Computed values

A (110) slab of ScPtAgZn (t ≈ 9 Å, outermost Ag atoms replaced with Cd) was studied in hybrid DFT (HSE06) (remark: doubtful), where its density of states N(E) averaged over approximately EF ± 0.2 eV equals 0.469 states/eV per atom.

Within DFT (r2SCAN), the (101̄1) surface of TaNb₆Co₆ (R3̄m, no. 166) (12.6-Å-thick slab) is found to have a density of states N(E) averaged over approximately EF ± 0.2 eV of 1.189 states/eV per atom.

Within DFT (r2SCAN), Co8Cu (I4/mmm) is found to have a density of states N(E) averaged over approximately EF ± 0.2 eV of 0.648 states/eV per atom, a spin polarisation of the electronic states near the Fermi level of -62.49 % and a maximum local spin moment of 1.910 Bohr magnetons.

Within DFT (r2SCAN), Ta₅RhPt₄ (P4/mmm, no. 123) is found to have a density of states N(E) averaged over approximately EF ± 0.2 eV of 0.596 states/eV per atom.

Ti₂Ag₃ (P4/nmm, no. 129) was studied in DFT (PBEsol), where its density of states N(E) averaged over approximately EF ± 0.2 eV equals 0.516 states/eV per atom, its spin polarisation of the electronic states near the Fermi level equals 4.91 % and its maximum local spin moment equals 0.419 Bohr magnetons.

Within hybrid DFT (HSE06), the (001) surface of HfCoSi (Pnma) (10.5 Å film) is found to have a density of states N(E) averaged over approximately EF ± 0.2 eV of 0.541 states/eV per atom.

Within DFT (PBEsol), the (10-11) surface of Cr2Rh2C (R-3m) (9.3 Å film) is found to have a density of states N(E) averaged over approximately EF ± 0.2 eV of 1.004 states/eV per atom, a spin polarisation of the electronic states near the Fermi level of 9.25 % and a maximum local spin moment of 1.201 Bohr magnetons.

NbRu2NiAl2 (Amm2) was studied in r²SCAN+rVV10, where its density of states N(E) averaged over approximately EF ± 0.2 eV equals 0.594 states/eV per atom.

Within hybrid DFT (HSE06), RhPdO2 (R-3m) is found to have a density of states N(E) averaged over approximately EF ± 0.2 eV of 0.092 states/eV per atom.

The (0001) surface of Ag₃ZnIn₃ (P6₃/mmc, no. 194) (4.5-Å-thick slab) was studied in DFT (r2SCAN) (remark: doubtful), where its density of states N(E) averaged over approximately EF ± 0.2 eV equals 0.524 states/eV per atom.

Ni6Zn2C (Fm-3m) was studied in DFT (PBEsol), where its density of states N(E) averaged over approximately EF ± 0.2 eV equals 0.213 states/eV per atom, its Voigt–Reuss–Hill shear modulus equals 87.49 GPa, its Young's modulus E in the Hill approximation equals 230.7 GPa, its elastic modulus C11 equals 295.4 GPa, its elastic modulus C12 equals 170.3 GPa and its elastic modulus C44 equals 109.6 GPa.

The (010) surface of Fe₃Al₂ (Fdd2, no. 43) (12.3-Å-thick slab) was studied in DFT (r2SCAN) (remark: doubtful: the cells may differ in a second way, such as a distortion that only some of them made, so their differences needn't come from the stated change), where its density of states N(E) averaged over approximately EF ± 0.2 eV equals 0.557 states/eV per atom, its spin polarisation of the electronic states near the Fermi level equals -30.21 % and its maximum local spin moment equals 2.620 Bohr magnetons.

Within GAM, the (110) surface of V₂Pt (I4/mmm, no. 139) (9.3-Å-thick slab) is found to have a density of states N(E) averaged over approximately EF ± 0.2 eV of 1.349 states/eV per atom.

Within DFT (PBEsol), the (010) surface of UCuO₄ (P2₁/c, no. 14) (9.9-Å-thick slab) is found to have a density of states N(E) averaged over approximately EF ± 0.2 eV of 0.604 states/eV per atom.

The (110) surface of HfRhCuZn (F-43m) (6.6 Å film) was studied in r²SCAN+SOC, where its density of states N(E) averaged over approximately EF ± 0.2 eV equals 0.631 states/eV per atom.

Within r²SCAN+D3(BJ)-ATM, the (10-11) surface of NbCu2 (P6/mmm) (10.5 Å film) is found to have a density of states N(E) averaged over approximately EF ± 0.2 eV of 0.439 states/eV per atom.